Calculated properties

r²SCAN+rVV10 gives CsGaS2-mC16 a calculated density of 3.67 g/cm^3, an energy relative to the most stable decomposition products of 27 meV/atom and a cohesive energy of 3.73 eV/atom.